Relaxed structures from a DFT study of a Ga vacancy near the interface of HfO2 on GaAs(110)

They can include metastable forms and reference structures, such as a clean host or a free molecule. Learned potentials proposed many of the starting structures, and made any amorphous part.

A periodic cell (As48Ga47H4Hf39O78, charge +3), relaxed in HSE06:
216
Lattice="11.3358 0 0 0 12.0234 0 -0.0142 0.5917 27.5038" pbc="T T T"
Ga 8.245 2.314 0.061
Ga 2.233 10.119 0.232
As 1.225 0.227 0.326
As 6.91 4.389 0.293
Ga 2.924 2.081 0.42
As 1.382 4.021 0.453
Ga 8.724 10.386 0.454
Ga 8.573 6.128 0.636
As 7.35 8.304 0.613
Ga 2.699 5.994 0.756
As 1.276 7.99 0.773
Ga 6.193 0.553 2.207
As 9.834 2.171 2.205
As 4.322 2.115 2.447
Ga 5.726 4.173 2.437
Ga 0.026 0.213 2.451
Ga 0.014 4.068 2.468
As 4.301 6.187 2.545
As 9.964 10.237 2.545
As 9.991 6.128 2.598
Ga 6.037 7.832 2.567
Ga 11.268 8.205 2.752
Ga 8.55 2.165 4.33
As 2.935 10.17 4.302
As 7.095 0.142 4.411
As 1.472 4.124 4.43
As 1.451 0.142 4.507
Ga 2.957 2.132 4.502
As 7.089 4.137 4.462
Ga 8.521 6.108 4.547
Ga 8.556 10.224 4.522
Ga 2.866 6.172 4.561
As 7.157 8.201 4.609
As 1.448 8.223 4.658
Ga 5.638 0.174 6.404
As 9.943 2.159 6.354
Ga 0.041 4.153 6.435
As 4.16 10.199 6.45
Ga 0.012 0.155 6.549
As 4.265 2.172 6.527
Ga 5.695 4.159 6.496
As 4.268 6.155 6.538
As 9.952 6.164 6.504
Ga 5.618 8.183 6.531
As 9.921 10.195 6.539
Ga 11.316 8.202 6.646
Ga 8.497 2.164 8.376
As 1.443 4.178 8.418
As 7.078 12.167 8.375
Ga 2.828 2.165 8.535
As 7.088 4.169 8.482
Ga 8.486 6.186 8.494
As 7.06 8.206 8.499
Ga 2.76 10.207 8.527
As 1.385 0.19 8.556
Ga 2.849 6.174 8.562
As 1.427 8.162 8.579
Ga 8.508 10.183 8.556
As 9.947 2.2 10.348
Ga 0.03 4.197 10.399
Ga 5.65 12.194 10.373
As 4.226 2.155 10.521
Ga 5.613 4.174 10.479
As 9.903 6.173 10.475
Ga 5.617 8.231 10.497
As 4.186 10.219 10.489
As 9.972 10.157 10.536
As 4.247 6.201 10.558
Ga 0.019 8.137 10.592
Ga 11.317 12.211 10.606
As 7.269 12.188 12.207
Ga 8.467 2.287 12.271
As 1.499 4.171 12.345
Ga 8.355 6.217 12.383
As 7.007 4.199 12.461
As 7.003 8.233 12.476
Ga 8.542 10.123 12.526
Ga 2.707 10.214 12.523
Ga 2.877 2.137 12.617
As 1.441 8.116 12.593
Ga 2.942 6.14 12.687
As 1.342 12.237 12.668
Ga 5.657 12.111 13.928
As 9.993 2.352 14.204
Ga 11.302 4.508 14.164
As 9.658 6.257 14.409
Ga 11.16 8.211 14.429
As 4.146 10.241 14.413
Ga 5.668 4.171 14.547
Ga 5.624 8.258 14.529
As 4.332 2.069 14.57
Ga 11.093 12.244 14.643
As 9.771 10.206 14.681
As 4.279 6.194 14.766
H 8.94 2.415 15.29
O 1.141 5.07 15.429
O 6.455 11.7 15.594
H 6.59 8.479 15.739
O 7.001 4.146 15.962
O 0.394 8.043 16.309
O 0.068 0.756 16.509
Hf 4.361 11.965 16.615
Hf 8.314 5.632 16.731
Hf 1.565 6.281 16.811
O 8.655 7.907 17.205
O 9.041 3.835 17.308
Hf 10.227 9.082 17.322
O 6.525 6.323 17.441
Hf 7.222 11.632 17.371
O 3.074 1.227 17.464
O 5.853 1.216 17.464
O 2.724 10.792 17.473
Hf 10.38 2.358 17.631
Hf 6.918 2.886 17.619
O 3.238 7.519 17.625
O 8.533 1.325 17.694
O 2.889 4.946 17.693
O 5.364 10.541 17.778
O 8.962 10.668 17.803
O 5.091 3.809 17.875
O 0.245 5.578 18.05
Hf 4.628 5.969 18.002
Hf 1.294 12.237 18.049
O 1.075 2.495 18.199
Hf 3.199 3.057 18.37
Hf 3.692 9.332 18.454
O 8.719 5.976 18.737
O 0.038 10.467 18.674
Hf 7.426 7.594 18.914
O 10.814 0.981 19.127
O 10.628 7.975 19.054
O 5.273 7.782 19.235
O 7.259 11.814 19.479
Hf 10.547 5.963 19.63
Hf 9.331 11.73 19.563
O 7.15 3.246 19.658
O 10.417 3.502 19.669
O 2.142 9.104 19.852
O 7.673 9.291 19.888
O 1.925 0.708 19.983
O 4.325 2.168 20.049
O 2.242 3.782 20.041
O 4.878 5.258 19.994
O 4.189 10.398 20.207
Hf 0.714 2.442 20.415
Hf 0.154 9.206 20.354
Hf 6.268 10.509 20.616
O 7.245 6.835 20.817
Hf 8.773 3.422 20.907
Hf 5.516 3.485 20.945
O 8.932 1.286 20.962
O 0.664 6.391 21.055
O 10.108 10.638 21.075
Hf 3.49 0.608 21.222
O 9.404 5.31 21.227
Hf 5.256 6.849 21.223
Hf 2.28 5.178 21.548
O 3.284 7.094 21.457
O 5.422 12.13 21.602
O 10.051 8.071 21.67
Hf 3.113 9.187 21.711
O 5.28 8.863 21.874
O 0.162 1.306 22.078
O 0.921 3.705 22.123
O 7.208 4.349 22.107
O 4.094 4.266 22.25
O 1.134 8.951 22.227
O 7.515 10.857 22.341
O 2.892 1.853 22.615
Hf 8.173 6.272 22.555
O 3.062 11.078 22.562
O 5.934 2.333 22.716
Hf 9.188 9.601 22.707
Hf 9.662 0.937 22.834
O 9.308 3.013 22.848
Hf 0.201 7.263 23.014
O 5.865 6.537 23.167
O 7.756 8.279 23.328
O 1.78 5.919 23.379
Hf 6.266 12.281 23.383
O 9.987 6.096 23.615
Hf 0.975 2.408 23.719
O 10.036 11.169 23.775
Hf 5.831 8.68 23.882
O 3.535 8.857 23.932
O 7.91 1.152 24.043
Hf 4.226 3.043 23.952
Hf 7.568 3.193 23.967
O 10.261 8.64 24.174
O 5.539 10.622 24.316
O 4.604 0.962 24.493
O 7.809 5.324 24.461
Hf 3.436 11.394 24.524
O 10.723 1.471 24.603
O 1.708 12.407 24.69
O 3.997 5.053 24.767
O 2.429 3.212 24.857
O 0.187 4.251 24.91
O 5.916 3.566 25.017
Hf 5.808 5.712 25.13
O 0.891 7.311 25.168
Hf 9.805 5.101 25.338
Hf 2.026 5.238 25.253
Hf 11.26 11.688 25.34
O 5.699 7.652 25.546
O 0.964 9.89 25.451
Hf 2.57 8.507 25.607
O 8.816 3.385 25.791
Hf 10.73 8.573 26.05
O 3.395 10.307 26.316
O 3.134 6.773 26.417
O 9.752 6.771 26.574
O 9.985 10.442 26.594
H 3.973 2.576 26.79
H 6.36 8.689 26.989
As 7.056 0.721 27.485

A periodic cell (As48Ga47H4Hf39O78, charge +2, net moment 1 μB), relaxed in HSE06:
216
Lattice="11.3358 0 0 0 12.0234 0 -0.0142 0.5917 27.5038" pbc="T T T"
As 7.068 0.091 0.018
Ga 8.209 2.264 0.072
As 1.256 0.108 0.301
As 6.915 4.374 0.281
Ga 2.836 2.038 0.416
As 1.342 4.023 0.441
Ga 8.727 10.351 0.481
Ga 8.521 6.165 0.635
Ga 2.629 10.145 0.58
As 7.328 8.317 0.666
Ga 2.595 6.032 0.794
As 1.27 8.087 0.838
Ga 5.897 0.249 2.208
As 9.824 2.144 2.185
Ga 0.033 0.199 2.387
As 4.314 2.138 2.393
Ga 11.298 4.059 2.418
Ga 5.695 4.169 2.388
As 4.323 10.304 2.399
As 4.342 6.234 2.454
Ga 5.716 8.275 2.529
As 9.977 6.119 2.577
As 9.999 10.217 2.582
Ga 11.307 8.167 2.893
As 7.103 0.19 4.347
Ga 8.547 2.162 4.289
As 2.78 10.067 4.349
As 1.509 0.183 4.418
Ga 3.003 2.139 4.439
As 1.432 4.08 4.4
As 7.077 4.132 4.412
Ga 3.086 5.835 4.459
Ga 8.461 6.127 4.469
As 7.131 8.195 4.493
Ga 8.496 10.233 4.475
Ga 5.712 0.226 6.343
As 9.956 2.155 6.315
Ga 0.054 4.141 6.43
Ga 5.71 4.169 6.446
As 9.903 6.106 6.44
Ga 5.678 8.232 6.435
As 4.24 10.258 6.354
Ga 0.071 0.172 6.464
As 4.28 2.192 6.495
As 4.28 6.21 6.505
As 9.937 10.227 6.454
Ga 11.147 8.155 6.643
Ga 8.531 2.169 8.342
As 7.109 12.18 8.348
As 1.459 4.176 8.403
As 7.095 4.171 8.449
As 1.453 8.182 8.426
As 7.074 8.219 8.448
Ga 2.814 10.232 8.412
As 1.406 0.193 8.505
Ga 2.856 2.164 8.499
Ga 2.85 6.171 8.515
Ga 8.482 6.192 8.475
Ga 8.54 10.191 8.514
As 9.964 2.21 10.327
Ga 5.675 12.19 10.344
Ga 0.048 4.204 10.385
As 9.921 6.185 10.441
As 4.189 10.221 10.429
As 4.245 2.155 10.495
Ga 5.625 4.18 10.451
As 4.26 6.216 10.51
Ga 0.039 8.153 10.506
Ga 5.64 8.245 10.451
As 9.992 10.169 10.502
Ga 0.009 12.221 10.566
As 7.279 12.188 12.196
Ga 8.48 2.29 12.25
As 1.518 4.182 12.329
As 7.019 4.208 12.439
Ga 8.373 6.229 12.361
As 7.014 8.242 12.444
As 1.448 8.126 12.536
Ga 8.564 10.126 12.506
Ga 2.722 10.223 12.483
Ga 2.897 2.14 12.597
Ga 2.962 6.155 12.646
As 1.352 12.244 12.645
Ga 5.674 12.112 13.929
As 10.005 2.36 14.187
Ga 11.319 4.514 14.153
As 9.664 6.258 14.397
Ga 11.17 8.21 14.412
As 4.151 10.245 14.387
Ga 5.678 4.181 14.539
Ga 5.631 8.259 14.502
As 4.345 2.072 14.556
Ga 11.102 12.252 14.643
As 4.278 6.203 14.735
As 9.787 10.207 14.669
H 8.957 2.435 15.276
O 1.145 5.079 15.427
O 6.456 11.696 15.6
H 6.608 8.473 15.703
O 7 4.151 15.962
O 0.392 8.043 16.301
O 0.07 0.756 16.511
Hf 4.359 11.958 16.62
Hf 8.313 5.641 16.739
Hf 1.564 6.279 16.823
O 8.653 7.903 17.21
O 9.044 3.839 17.306
Hf 10.228 9.078 17.337
O 6.519 6.323 17.444
Hf 7.222 11.635 17.385
O 3.072 1.225 17.465
O 5.848 1.218 17.466
O 2.725 10.787 17.481
Hf 6.914 2.889 17.628
O 3.235 7.514 17.637
O 8.523 1.333 17.691
Hf 10.376 2.358 17.654
O 2.89 4.942 17.697
O 5.357 10.538 17.773
O 8.966 10.672 17.803
O 5.087 3.809 17.878
Hf 4.629 5.964 18.03
O 0.238 5.577 18.054
Hf 1.291 12.232 18.061
O 1.073 2.487 18.21
Hf 3.196 3.05 18.388
Hf 3.691 9.328 18.478
O 8.713 5.972 18.743
O 0.039 10.451 18.685
Hf 7.418 7.589 18.932
O 10.808 0.965 19.132
O 10.619 7.967 19.064
O 5.27 7.778 19.245
O 7.255 11.806 19.487
Hf 10.543 5.955 19.645
Hf 9.329 11.714 19.591
O 7.147 3.238 19.667
O 10.411 3.487 19.674
O 2.142 9.106 19.873
O 7.673 9.294 19.883
O 1.929 0.706 19.99
O 4.889 5.257 20.002
O 4.324 2.169 20.055
O 2.236 3.783 20.051
O 4.199 10.383 20.222
Hf 0.713 2.435 20.437
Hf 0.152 9.185 20.379
Hf 6.272 10.503 20.647
O 7.241 6.838 20.832
Hf 8.769 3.41 20.928
O 8.937 1.27 20.978
Hf 5.515 3.478 20.97
O 0.659 6.399 21.058
O 10.112 10.622 21.092
Hf 3.486 0.609 21.249
O 9.398 5.302 21.231
Hf 5.252 6.837 21.256
O 3.282 7.092 21.471
Hf 2.263 5.181 21.568
O 5.421 12.129 21.613
O 10.047 8.066 21.697
Hf 3.111 9.187 21.744
O 5.275 8.854 21.897
O 0.16 1.304 22.091
O 0.902 3.707 22.127
O 7.209 4.346 22.118
O 1.131 8.944 22.243
O 4.093 4.28 22.259
O 7.517 10.856 22.351
O 2.885 1.873 22.611
Hf 8.172 6.271 22.576
O 3.065 11.079 22.58
O 5.924 2.333 22.724
Hf 9.189 9.595 22.747
Hf 9.665 0.92 22.867
O 9.306 3.004 22.86
Hf 0.193 7.268 23.063
O 5.866 6.528 23.184
O 7.744 8.277 23.347
O 1.768 5.919 23.391
Hf 6.256 12.283 23.404
O 9.983 6.079 23.626
Hf 0.959 2.416 23.742
O 10.033 11.159 23.802
Hf 5.816 8.671 23.916
O 7.904 1.15 24.05
Hf 4.215 3.047 23.97
Hf 7.574 3.192 23.993
O 3.521 8.874 23.976
O 10.247 8.619 24.203
O 5.543 10.619 24.326
O 4.591 0.959 24.497
O 7.806 5.325 24.476
O 10.725 1.456 24.619
Hf 3.432 11.375 24.569
O 1.72 12.414 24.687
O 3.992 5.059 24.79
O 2.418 3.225 24.857
O 0.178 4.247 24.914
O 5.91 3.557 25.024
Hf 5.805 5.702 25.167
O 0.882 7.292 25.202
Hf 2.02 5.262 25.281
Hf 9.803 5.099 25.368
O 0.958 9.864 25.412
Hf 11.297 11.676 25.388
O 5.684 7.638 25.566
Hf 2.561 8.547 25.685
O 8.806 3.381 25.795
Hf 10.734 8.575 26.091
O 3.415 10.315 26.357
O 3.1 6.778 26.451
O 9.731 6.781 26.585
O 9.999 10.435 26.608
H 3.91 2.597 26.797
H 6.426 8.835 26.964

A periodic cell (As48Ga47H4Hf39O78, charge +1), relaxed in HSE06:
216
Lattice="11.3358 0 0 0 12.0234 0 -0.0142 0.5917 27.5038" pbc="T T T"
As 7.106 0.079 0.028
Ga 8.231 2.258 0.101
As 1.249 0.095 0.316
As 6.936 4.376 0.292
Ga 2.819 2.034 0.42
As 1.327 4.028 0.447
Ga 8.759 10.338 0.537
Ga 2.61 10.118 0.613
Ga 8.538 6.172 0.666
As 7.334 8.319 0.678
Ga 2.564 6.052 0.82
As 1.213 8.09 0.955
Ga 5.903 0.253 2.196
As 9.833 2.137 2.195
Ga 0.019 0.169 2.405
As 4.306 2.135 2.385
Ga 11.273 4.079 2.428
Ga 5.679 4.168 2.384
As 4.342 10.314 2.387
As 4.331 6.237 2.459
Ga 5.72 8.273 2.543
As 10 6.161 2.591
As 10.046 10.153 2.614
Ga 0.071 8.138 3.259
As 7.097 0.188 4.334
Ga 8.537 2.155 4.288
As 2.811 10.09 4.336
As 1.513 0.189 4.42
Ga 2.994 2.148 4.436
As 1.423 4.086 4.401
As 7.061 4.118 4.4
Ga 3.068 5.847 4.466
Ga 8.47 6.089 4.473
As 7.155 8.188 4.485
Ga 8.514 10.253 4.482
Ga 0.017 8.116 6.002
Ga 5.717 0.227 6.335
As 9.956 2.143 6.305
As 4.255 10.262 6.346
Ga 0.013 4.158 6.418
Ga 5.706 4.162 6.436
As 9.918 6.147 6.425
Ga 5.689 8.229 6.411
As 9.975 10.146 6.428
Ga 0.036 12.154 6.448
As 4.277 2.188 6.49
As 4.287 6.207 6.496
As 1.377 8.167 8.198
Ga 8.526 2.162 8.324
As 7.127 12.159 8.328
As 1.457 4.18 8.378
As 7.104 4.174 8.43
Ga 8.504 6.198 8.43
As 7.076 8.212 8.433
Ga 2.78 10.174 8.372
Ga 2.837 2.158 8.483
Ga 2.819 6.213 8.477
Ga 8.573 10.162 8.458
As 1.405 12.196 8.478
As 9.965 2.202 10.313
Ga 5.671 12.17 10.308
Ga 0.05 4.2 10.36
Ga 5.621 4.179 10.42
As 9.924 6.181 10.413
Ga 0.056 8.146 10.358
Ga 5.637 8.238 10.427
As 4.173 10.204 10.394
As 4.246 2.144 10.473
As 4.246 6.215 10.477
As 9.997 10.155 10.471
Ga 0.011 12.208 10.535
Ga 8.474 2.278 12.23
As 7.274 12.17 12.176
As 1.518 4.175 12.316
Ga 8.383 6.225 12.337
As 7.017 4.205 12.421
As 7.011 8.233 12.428
As 1.431 8.117 12.459
Ga 8.575 10.11 12.479
Ga 2.723 10.206 12.454
Ga 2.902 2.131 12.576
Ga 2.957 6.16 12.611
As 1.355 12.234 12.626
Ga 5.678 12.095 13.919
Ga 11.32 4.5 14.141
As 10.001 2.345 14.175
As 9.664 6.247 14.387
Ga 11.177 8.199 14.377
As 4.142 10.236 14.377
As 4.351 2.059 14.545
Ga 5.679 4.175 14.526
Ga 5.627 8.25 14.485
Ga 11.114 12.243 14.626
As 4.263 6.197 14.719
As 9.796 10.195 14.659
H 8.959 2.416 15.271
O 1.128 5.046 15.443
O 6.458 11.685 15.6
H 6.601 8.456 15.693
O 7.001 4.148 15.964
O 0.397 8.028 16.287
O 0.078 0.751 16.511
Hf 4.364 11.951 16.611
Hf 8.319 5.632 16.735
Hf 1.574 6.268 16.812
O 8.661 7.896 17.211
O 9.054 3.831 17.301
Hf 10.237 9.068 17.329
O 6.525 6.317 17.449
Hf 7.226 11.626 17.385
O 3.082 1.219 17.469
O 5.856 1.211 17.464
O 2.73 10.78 17.485
Hf 10.383 2.346 17.65
Hf 6.919 2.883 17.629
O 3.244 7.508 17.644
O 8.529 1.325 17.694
O 2.901 4.934 17.697
O 5.36 10.532 17.77
O 8.972 10.664 17.802
O 5.095 3.801 17.887
Hf 4.637 5.959 18.038
O 0.261 5.582 18.069
Hf 1.298 12.226 18.063
O 1.08 2.481 18.215
Hf 3.203 3.045 18.395
Hf 3.699 9.323 18.484
O 8.723 5.962 18.742
O 0.045 10.443 18.688
Hf 7.428 7.578 18.937
O 10.815 0.956 19.133
O 10.619 7.963 19.07
O 5.279 7.77 19.252
O 7.261 11.795 19.489
Hf 9.336 11.704 19.593
O 7.154 3.231 19.672
O 10.417 3.481 19.677
Hf 10.553 5.95 19.651
O 2.149 9.104 19.883
O 7.677 9.285 19.884
O 1.939 0.701 19.995
O 4.901 5.252 20.009
O 4.332 2.164 20.063
O 2.243 3.781 20.058
O 4.213 10.37 20.227
Hf 0.72 2.431 20.44
Hf 0.156 9.177 20.387
Hf 6.283 10.494 20.658
O 7.25 6.833 20.84
Hf 8.777 3.403 20.934
O 8.946 1.261 20.98
Hf 5.523 3.473 20.981
O 0.664 6.399 21.068
O 10.116 10.614 21.098
O 9.405 5.296 21.236
Hf 3.492 0.607 21.26
Hf 5.261 6.829 21.268
O 3.29 7.087 21.48
Hf 2.263 5.18 21.583
O 5.428 12.121 21.62
O 10.055 8.063 21.715
Hf 3.116 9.182 21.755
O 5.28 8.846 21.911
O 0.168 1.3 22.093
O 0.903 3.705 22.131
O 7.219 4.339 22.126
O 4.101 4.279 22.268
O 1.137 8.941 22.251
O 7.526 10.849 22.358
O 2.889 1.873 22.615
Hf 8.182 6.266 22.587
O 3.075 11.073 22.586
O 5.928 2.326 22.729
Hf 9.199 9.588 22.767
Hf 9.675 0.909 22.872
O 9.316 2.994 22.862
Hf 0.201 7.27 23.091
O 5.877 6.521 23.194
O 1.774 5.918 23.406
O 7.75 8.273 23.362
Hf 6.26 12.278 23.414
O 9.991 6.074 23.636
Hf 0.961 2.417 23.75
O 10.044 11.154 23.811
Hf 5.819 8.66 23.931
Hf 4.223 3.043 23.982
Hf 7.591 3.186 24.009
O 3.518 8.876 24
O 7.913 1.143 24.05
O 10.259 8.617 24.226
O 5.551 10.611 24.333
O 4.594 0.951 24.502
O 7.816 5.321 24.484
O 10.732 1.45 24.624
Hf 3.438 11.362 24.585
O 1.725 12.4 24.691
O 4.003 5.053 24.813
O 2.423 3.224 24.856
O 0.184 4.242 24.916
O 5.921 3.547 25.028
Hf 5.819 5.691 25.192
O 0.889 7.29 25.227
Hf 2.027 5.26 25.304
Hf 9.812 5.097 25.385
Hf 11.305 11.673 25.413
O 0.962 9.855 25.457
O 5.682 7.627 25.577
Hf 2.569 8.546 25.724
O 8.816 3.377 25.798
Hf 10.736 8.574 26.13
O 3.419 10.314 26.377
O 3.1 6.775 26.474
O 9.735 6.779 26.593
O 10 10.434 26.616
H 3.888 2.594 26.793
H 6.441 8.87 26.97

A periodic cell (As48Ga47H4Hf39O78, net moment 1 μB), relaxed in HSE06:
216
Lattice="11.3358 0 0 0 12.0234 0 -0.0142 0.5917 27.5038" pbc="T T T"
As 7.164 0.038 0.061
Ga 8.243 2.244 0.125
As 1.246 0.094 0.323
As 6.972 4.38 0.307
Ga 2.813 2.042 0.419
As 1.324 4.041 0.443
Ga 2.615 10.118 0.608
Ga 8.844 10.313 0.622
Ga 8.587 6.175 0.7
As 7.377 8.32 0.698
Ga 2.623 6.045 0.794
As 1.242 8.074 0.907
Ga 5.899 0.245 2.197
As 9.833 2.108 2.195
Ga 0.004 0.124 2.42
As 4.312 2.14 2.377
Ga 5.666 4.191 2.388
As 4.337 10.304 2.389
Ga 11.278 4.037 2.462
As 4.312 6.222 2.488
Ga 5.698 8.237 2.515
As 10.066 6.155 2.623
As 10.184 10.021 2.673
Ga 0.39 7.933 3.427
As 7.112 0.168 4.324
Ga 8.52 2.161 4.282
Ga 2.619 6.326 4.311
As 2.782 10.104 4.335
As 1.516 0.224 4.417
Ga 2.981 2.199 4.424
As 1.451 4.123 4.382
As 7.056 4.137 4.396
Ga 8.542 10.222 4.448
Ga 8.475 6.111 4.46
As 7.133 8.191 4.476
Ga 11.287 8.166 6.161
Ga 5.705 0.234 6.314
As 9.936 2.164 6.303
As 4.14 6.25 6.334
As 4.237 10.268 6.339
Ga 0.026 0.16 6.436
Ga 0.019 4.163 6.368
Ga 5.62 4.247 6.381
As 9.899 6.146 6.436
Ga 5.63 8.196 6.391
As 4.276 2.208 6.469
As 9.925 10.201 6.457
Ga 8.483 2.198 8.3
As 1.371 8.185 8.264
As 7.088 12.188 8.332
As 1.444 4.205 8.356
As 7.043 4.208 8.393
Ga 2.838 6.229 8.412
Ga 8.473 6.206 8.427
As 7.045 8.224 8.412
Ga 2.767 10.201 8.368
As 1.392 0.198 8.473
Ga 2.827 2.184 8.459
Ga 8.523 10.191 8.471
As 9.936 2.225 10.294
Ga 0.038 4.215 10.336
Ga 5.644 12.194 10.311
Ga 5.606 4.197 10.406
As 9.904 6.193 10.41
Ga 0.035 8.161 10.385
Ga 5.624 8.246 10.413
As 4.16 10.218 10.394
As 4.222 2.167 10.469
As 4.227 6.228 10.452
As 9.971 10.171 10.475
Ga 11.322 12.229 10.519
Ga 8.463 2.291 12.221
As 7.259 12.184 12.176
As 1.497 4.187 12.306
Ga 8.37 6.234 12.334
As 7.001 4.216 12.416
As 6.996 8.243 12.424
Ga 2.708 10.222 12.447
As 1.419 8.129 12.475
Ga 8.559 10.123 12.482
Ga 2.887 2.146 12.57
Ga 2.945 6.167 12.587
As 1.335 12.249 12.617
Ga 5.669 12.108 13.922
Ga 11.307 4.503 14.137
As 9.988 2.348 14.173
As 9.653 6.253 14.388
Ga 11.171 8.202 14.386
As 4.13 10.248 14.373
As 4.335 2.068 14.549
Ga 5.67 4.181 14.523
Ga 5.609 8.254 14.479
Ga 11.107 12.246 14.623
As 4.243 6.2 14.708
As 9.787 10.198 14.667
H 8.943 2.423 15.264
O 1.111 5.035 15.451
O 6.453 11.688 15.602
H 6.578 8.457 15.693
O 6.997 4.148 15.964
O 0.396 8.023 16.295
O 0.078 0.748 16.511
Hf 4.364 11.944 16.612
Hf 8.318 5.628 16.735
Hf 1.577 6.26 16.81
O 8.659 7.894 17.217
O 9.057 3.828 17.298
Hf 10.238 9.065 17.335
Hf 7.228 11.625 17.386
O 3.081 1.211 17.471
O 5.857 1.209 17.468
O 6.526 6.313 17.451
O 2.732 10.773 17.49
Hf 6.921 2.88 17.629
O 3.248 7.501 17.649
O 8.527 1.323 17.689
Hf 10.384 2.34 17.651
O 2.906 4.927 17.694
O 5.362 10.527 17.768
O 8.975 10.664 17.807
O 5.097 3.797 17.888
Hf 4.641 5.954 18.046
O 0.272 5.581 18.078
Hf 1.297 12.218 18.064
O 1.08 2.473 18.216
Hf 3.207 3.037 18.395
Hf 3.705 9.315 18.49
O 8.726 5.956 18.742
O 0.051 10.432 18.69
Hf 7.429 7.571 18.944
O 10.814 0.946 19.131
O 10.617 7.958 19.076
O 5.284 7.763 19.256
O 7.261 11.787 19.49
Hf 9.336 11.695 19.604
O 7.16 3.224 19.672
O 10.419 3.471 19.677
Hf 10.556 5.947 19.655
O 2.156 9.097 19.887
O 7.687 9.281 19.883
O 1.942 0.694 19.993
O 4.914 5.246 20.009
O 4.339 2.157 20.059
O 2.249 3.773 20.057
O 4.223 10.358 20.23
Hf 0.724 2.424 20.442
Hf 0.163 9.166 20.394
Hf 6.291 10.483 20.668
O 7.257 6.827 20.846
Hf 8.781 3.397 20.941
O 8.949 1.251 20.982
Hf 5.53 3.462 20.985
O 0.671 6.393 21.066
O 10.126 10.605 21.103
O 9.411 5.29 21.24
Hf 3.497 0.599 21.259
Hf 5.269 6.814 21.284
O 3.298 7.077 21.48
Hf 2.265 5.172 21.585
O 5.433 12.112 21.622
O 10.063 8.055 21.721
Hf 3.126 9.172 21.764
O 5.29 8.833 21.913
O 0.172 1.291 22.091
O 0.905 3.696 22.126
O 7.226 4.334 22.13
O 4.109 4.275 22.263
O 1.146 8.928 22.253
O 7.538 10.847 22.356
O 2.898 1.868 22.606
Hf 8.188 6.259 22.599
O 3.075 11.066 22.58
O 5.933 2.32 22.727
Hf 9.208 9.577 22.779
Hf 9.682 0.896 22.878
O 9.323 2.984 22.862
Hf 0.209 7.263 23.104
O 5.884 6.511 23.204
O 1.78 5.904 23.405
O 7.754 8.267 23.363
Hf 6.266 12.272 23.417
O 9.997 6.064 23.644
Hf 0.965 2.409 23.753
O 10.045 11.146 23.819
Hf 5.817 8.649 23.944
Hf 4.236 3.035 23.983
Hf 7.61 3.18 24.027
O 3.534 8.873 24.004
O 7.92 1.136 24.052
O 10.27 8.608 24.231
O 5.562 10.604 24.328
O 4.6 0.941 24.498
O 7.823 5.316 24.493
O 10.737 1.44 24.622
Hf 3.438 11.352 24.585
O 1.735 12.407 24.686
O 2.432 3.215 24.846
O 4.022 5.03 24.807
O 0.191 4.229 24.908
O 5.935 3.53 25.036
Hf 5.832 5.678 25.218
O 0.904 7.284 25.219
Hf 2.043 5.247 25.307
Hf 9.827 5.088 25.401
O 0.98 9.858 25.423
Hf 11.32 11.665 25.425
O 5.708 7.617 25.587
Hf 2.575 8.539 25.747
O 8.828 3.367 25.797
Hf 10.756 8.569 26.143
O 3.135 6.75 26.431
O 3.438 10.32 26.368
O 9.76 6.777 26.598
O 10.038 10.427 26.632
H 3.878 2.58 26.784
H 6.534 8.894 26.955
